{"formula": "Ta1.5Nb1.5Sn", "sg": "#223", "case": "random mixed crystal", "xc": "r²SCAN", "formation energy [eV/atom]": -0.15}
{"formula": "stannite Cu2CdGeTe4", "xc": "r2SCAN+rVV10", "formation energy [eV/atom]": -0.20}
{"formula": "ScNb0.75Ta0.25O4", "sg": "#13", "case": "random mixed crystal", "xc": "r²SCAN", "formation energy [eV/atom]": -3.39}
{"formula": "UReC2", "sg": "#62", "xc": "r²SCAN", "formation energy [eV/atom]": -0.26}
{"formula": "zinc arsenate (Zn3(AsO4)2)", "sg": "#14", "xc": "r²SCAN", "formation energy [eV/atom]": -1.52}
{"formula": "TeS (S content 25.3%)", "sg": "#152", "case": "random mixed crystal", "xc": "r2SCAN+rVV10", "formation energy [eV/atom]": 0.05}
{"formula": "GaNb4S8", "sg": "#216", "xc": "r²SCAN", "formation energy [eV/atom]": -1.20}
{"formula": "Y5HfN6", "sg": "#12", "xc": "r²SCAN", "formation energy [eV/atom]": -1.98}
{"formula": "Gd2Ti0.5Ru1.5O7", "sg": "Fd-3m", "case": "random alloy", "xc": "r²SCAN", "formation energy [eV/atom]": -2.69}
{"formula": "Nb0.5W0.5B", "sg": "#63", "case": "random mixed crystal", "xc": "r²SCAN", "formation energy [eV/atom]": -0.63}
{"formula": "titanium tritelluride (TiTe3)", "sg": "#63", "xc": "r2SCAN+rVV10", "formation energy [eV/atom]": -0.58}
{"formula": "BiSbS3", "sg": "Pnma", "case": "random alloy", "xc": "r2SCAN+rVV10", "formation energy [eV/atom]": -0.39}